rSCAN gives a two-dimensional structure of orthorhombic ordered GeS0.5Te0.5 in Pmc21 (2 layers) (remark: doubtful) an electron effective mass of 0.51 m_e.